orthorhombic SrLaAgAu in Amm2, #38 by r2SCAN → number of 5d electrons per lanthanum atom in filled states 2.3, centre of gravity of the occupied La 5d states with respect to the Fermi energy -1.87 eV, number of 4f electrons per lanthanum atom in filled states 0.1, centre of gravity of the occupied La 4f states with respect to the Fermi energy -2.03 eV, number of 4d electrons per silver atom in filled states 9.8, centre of gravity of the occupied Ag 4d states with respect to the Fermi energy -5.18 eV
tetragonal CaTaIr2Al in I-4m2, #119 by r2SCAN → number of 5d electrons per tantalum atom in filled states 3.9, centre of gravity of the occupied Ta 5d states with respect to the Fermi energy -3.11 eV, number of 5d electrons per iridium atom in filled states 8.1, centre of gravity of the occupied Ir 5d states with respect to the Fermi energy -3.33 eV, number of 3p electrons per aluminum atom in filled states 2.3, centre of gravity of the occupied Al 3p states with respect to the Fermi energy -3.78 eV
monoclinic CuTaO3 in C2/m, #12 by r2SCAN → number of 3d electrons per copper atom in filled states 9.6, occupied Cu 3d band centre relative to the VBM -1.20 eV, number of 5d electrons per tantalum atom in filled states 2.4, occupied Ta 5d band centre relative to the VBM -5.78 eV, number of 2p electrons per oxygen atom in filled states 4.9, occupied O 2p band centre relative to the VBM -4.71 eV
tetragonal ordered In0.5Ga2.5Sn2 in P4/mmm, #123 by r2SCAN → number of 5s electrons per indium atom in filled states 1.2, centre of gravity of the occupied In 5s states with respect to the Fermi energy -4.51 eV, number of 5p electrons per indium atom in filled states 1.6, centre of gravity of the occupied In 5p states with respect to the Fermi energy -4.14 eV, number of 4s electrons per gallium atom in filled states 1.4, centre of gravity of the occupied Ga 4s states with respect to the Fermi energy -5.04 eV